{"formula": "K2BrI", "sg": "P4/mmm", "xc": "PET-MAD-S 1.6+D3(BJ) (machine-learned potential)", "frequency of the lowest Γ-point optical mode (negative values denote imaginary frequencies) [cm-1]": -32.94}
{"formula": "BaPI", "sg": "Cc", "xc": "PET-OMat-S (machine-learned potential)", "frequency of the lowest Γ-point optical mode (negative values denote imaginary frequencies) [cm-1]": 32.16}